{"formula": "cubic TiAl3", "case": "Bi_Ti defect, 1 out of 8", "xc": "r2SCAN+SOC", "energy of substitution [eV]": 4.8}
{"formula": "Au2AgIn2Sn", "sg": "P-4m2", "case": "Li_Au defect, 1 out of 8", "xc": "HSE06", "energy of substitution [eV]": 0.3}
{"formula": "GeS2", "sg": "Fdd2", "case": "Sn_Ge defect (site 1 of 2), 1 out of 12", "xc": "MACE-MPA-0 (machine-learned potential)", "energy of substitution [eV]": 0.0}
{"formula": "U2Ni2In", "sg": "P4/mbm", "case": "Al_In defect, 1 out of 6", "xc": "HSE06", "remark": "doubtful: it includes the strain energy of another functional's geometry", "energy of substitution [eV]": -0.3}
{"formula": "K3HfTa2O9", "sg": "P-3m1", "case": "W_Ta defect, 1 out of 6", "xc": "r2SCAN+D3(BJ)-ATM+SOC", "remark": "doubtful: it includes the strain energy of another functional's geometry", "energy of substitution [eV]": 0.5}
{"formula": "In5Ga3P4As4", "sg": "P3m1", "case": "Al_In defect (site 3 of 5), 1 out of 15", "xc": "PBEsol", "remark": "doubtful", "energy of substitution [eV]": -0.7}
{"formula": "C54 TiSi2", "case": "Pb_Ti defect, 1 out of 12", "xc": "MACE-MPA-0 (machine-learned potential)", "energy of substitution [eV]": 5.2}
{"formula": "HfZr2Se2Te4", "sg": "P1", "case": "As_Te defect (site 1 of 4), 1 out of 16", "xc": "r2SCAN+D3(BJ)", "energy of substitution [eV]": 0.8}
{"formula": "TaNb4Cu4Si4", "sg": "I4/m", "case": "Zn_Cu defect, 1 out of 8", "xc": "r2SCAN+rVV10", "remark": "doubtful: it includes the strain energy of another functional's geometry", "energy of substitution [eV]": 0.3}
{"formula": "Y2Rh3GaGe4", "sg": "P-4m2", "case": "Pb_Ga defect, 1 out of 4", "xc": "r2SCAN+rVV10+SOC", "remark": "doubtful: it includes the strain energy of another functional's geometry", "energy of substitution [eV]": 1.5}
{"formula": "Ca6Zn5Ga", "sg": "C2/m", "case": "Cd substituting for Zn (site 2 of 3), 1 in 15", "xc": "PET-OMAD-S (machine-learned potential)", "energy of substitution [eV]": -0.2}
{"formula": "AuCuTeSe3", "sg": "P2_1/m", "case": "Nb_Te defect, 1 out of 4", "xc": "r2SCAN+D3(BJ)-ATM+SOC", "remark": "doubtful: it includes the strain energy of another functional's geometry", "energy of substitution [eV]": 1.8}
{"formula": "full-Heusler Co2FeAl", "case": "Ti_Al defect, 1 out of 8", "xc": "LDA", "energy of substitution [eV]": 0.5}
{"formula": "Sc4Zn", "sg": "I4/mmm", "case": "Li_Zn defect, 1 out of 5", "xc": "MACE-MPA-0 (machine-learned potential)", "energy of substitution [eV]": 1.0}
{"formula": "La3BiO6", "sg": "R-3", "case": "Lu_La defect, 1 out of 12", "xc": "PBEsol", "energy of substitution [eV]": 0.1}
{"formula": "Y3Co3In", "sg": "Cmcm", "case": "Sn_In defect, 1 out of 6", "xc": "PET-OMat-S (machine-learned potential)", "energy of substitution [eV]": -0.5}
{"formula": "palmierite-type Ba3V2O8", "case": "Cr_V defect, 1 out of 4", "xc": "r²SCAN", "energy of substitution [eV]": 3.1}
{"formula": "La2Ni2GeAs", "sg": "P-6m2", "case": "In_Ge defect, 1 out of 4", "xc": "MS-PBEl", "remark": "doubtful: it includes the strain energy of another functional's geometry", "energy of substitution [eV]": 1.4}
{"formula": "MgB4", "sg": "Pnma", "case": "Pb_B defect (4-fold site), 1 out of 32", "xc": "PBEsol", "energy of substitution [eV]": 6.0}
{"formula": "Cr2TiTa2C5", "sg": "R3m", "case": "Mn_Ti defect, 1 out of 4", "xc": "SevenNet-l3i5 (machine-learned potential)", "remark": "not the ground state", "energy of substitution [eV]": 2.7}
{"formula": "MgLaY", "sg": "I4mm", "case": "In substituting for Mg, 1 in 9", "xc": "r2SCAN+SOC", "remark": "doubtful: it includes the strain energy of another functional's geometry", "energy of substitution [eV]": -1.0}
{"formula": "Nb3S4", "sg": "P63/m", "case": "B substituting for S (6-fold site), 1 in 16", "xc": "PBEsol", "energy of substitution [eV]": 2.2}
{"formula": "Ba11Sr3", "sg": "C2/m", "case": "Ca substituting for Sr (12-fold site), 1 in 6", "xc": "r2SCAN+SOC", "remark": "doubtful: it includes the strain energy of another functional's geometry", "energy of substitution [eV]": 0.0}
{"formula": "Cu4In3Sn", "sg": "Pmm2", "case": "Hg_In defect (site 2 of 3), 1 out of 12", "xc": "HSE06", "remark": "doubtful: it includes the strain energy of another functional's geometry", "energy of substitution [eV]": 0.3}